Calculated properties

SiAsH [P3m1] / r²SCAN+rVV10 / volume 19.3 Å³ per atom
HgAsO3 [P-31m, no. 162] / a calculation of effective masses (r²SCAN on HSE06's structure, without spin-orbit coupling) / mean hole mass in r2SCAN 0.80 mₑ / density-of-states mass of the electrons 0.23 mₑ / electron mass in the lightest direction 0.15 mₑ / electron mass in the heaviest direction 0.30 mₑ / electrons' distance to the next band at their edge 3.93 eV / density-of-states mass of the holes 1.65 mₑ
Hg2GeO4 [Fddd, no. 70] / r²SCAN / magnetic moment 0.00 μB per atom
TbMg [Pm-3m] / PBEsol, Reuss's bound at 300 K / Reuss bulk modulus at 300 K by PBEsol 41 GPa
CsAlGeS4 [I222, no. 23] / PBEsol / density 2.81 g/cm³
potassium sodium aluminum hydride K2NaAlH6 [Fm-3m, no. 225] / HSE06 / calculated band gap 3.51 eV
intermetallic CsLaHg2Zn2 [P-3m1, no. 164] / r²SCAN / formation energy -0.29 eV per atom
NbO2I [P4mm, no. 99] / r²SCAN+rVV10 / volume 22.0 Å³ per atom
intermetallic Y5RuGa [C2, no. 5] / r²SCAN / volume 27.4 Å³ per atom
aluminum niobium oxide AlNbO3 [P-6m2, no. 187], temperature: 300, grain: 20 / Boltzmann equation in r²SCAN / mean lattice thermal conductivity at 300 K by the Boltzmann equation in r2SCAN 45.12 W/(m K) / lattice thermal conductivity in r2SCAN at 300 K in grains of 20 nm 12.4 W/(m K)
Hg3Mo2O8 [C2/m] / r²SCAN+D4 / formation energy -1.45 eV per atom
sodium magnesium chloride Na2Mg3Cl8 [R-3m, no. 166] / r²SCAN (remark: without LO-TO splitting) / highest zone-center phonon 337 cm⁻¹
HgGeSe3 [C2221, no. 20] / r²SCAN with spin-orbit coupling / spin splitting at the conduction edge in r2SCAN 0.000 meV / Rashba coefficient of the conduction edge in r2SCAN 0.03 eV Å / valley splitting of the valence edge in r2SCAN 0.000 meV
lutetium silver selenide LuAgSe2 [P-421m, no. 113] / r²SCAN / formation energy -1.35 eV per atom
CsSbS2 [C2/c, no. 15] / HSE06 / calculated band gap 2.55 eV
K2AgAsCl6 [Fm-3m, no. 225] / r²SCAN+rVV10 / hole mass in the heaviest direction 0.38 mₑ / holes' distance to the next band at their edge 1.12 eV / electrons' least distance to the next band, among the states near their edge 2.14 eV / holes' least distance to the next band, among the states near their edge 1.02 eV / greatest mass of either carrier in any direction 0.38 mₑ / greater of the two carriers' density-of-states masses 1.00 mₑ